Computed values

crystal & case & method & remark & result \\
\hline
sulfur at the coincidence-lattice interface between Rh(111) and the N-terminated (000-1) face of wurtzite-structure AlN & one solute atom per 0.75 nm², with AlN strained -0.1% and -0.1% to fit a 4:3 surface-cell match at 30° rotation & DFT-r2SCAN & not checked against measurements; an idealized interface, with no sites tried inside the AlN; includes a transfer of charge that parted faces wouldn't have & free-surface segregation energy, solute on the AlN fracture surface, referenced to a substitutional site in bulk rhodium (negative if bound) -2.03 eV \\
F at the Rh(111)/β-Si3N4(0001) coincidence interface & one solute atom per 1.56 nm², with Si3N4 strained 2% and 2% to fit a 25:3 surface-cell match at 30° rotation & DFT-r2SCAN & not checked against measurements; an idealized interface, with no sites tried inside the Si3N4; the host has moments that may be an artifact; may not be fully relaxed; includes a transfer of charge that parted faces wouldn't have & free-surface segregation energy, solute on the Si3N4 fracture surface, referenced to a substitutional site in bulk rhodium (negative if bound) -5.54 eV \\
Mg at the coincidence interface of Rh(111) with Ti-terminated TiN(111) & one solute atom per 1.00 nm², matched at 16:13 surface cells, rotated by 13.9°, TiN strained by -0.4% and -0.4% & DFT-r2SCAN & not checked against measurements; an idealized interface, with no sites tried inside the TiN; the conductor would break within itself first & solute free-surface segregation energy, Rh fracture surface vs bulk Rh substitutional site (negative if favourable) -0.75 eV \\
Al at the Rh/SiO2 coincidence phase boundary, (111) plane of Rh against the O-terminated (0001) plane of α-quartz SiO2 & one solute atom per 0.81 nm², with SiO2 strained -1.5% and -1.5% to fit a 13:4 surface-cell match at 13.9° rotation & DFT-r2SCAN & not checked against measurements; an idealized interface, with no sites tried inside the SiO2; a lower, rearranged form isn't counted; the host has moments that may be an artifact; the fracture surfaces are metastable; the bare oxygen-rich face may have a lower form & solute free-surface segregation energy, Rh fracture surface vs bulk Rh substitutional site (negative if favourable) -0.32 eV \\
zinc impurity at the CSL Σ5 (310)[001] symmetric tilt boundary in fcc rhodium & areal solute density 1/0.91 nm⁻² & DFT-r2SCAN & not checked against measurements & segregation energy to the free surface, referenced to a substitutional solute in bulk Rh, most favourable site on either fracture surface (negative favours segregation) -0.92 eV \\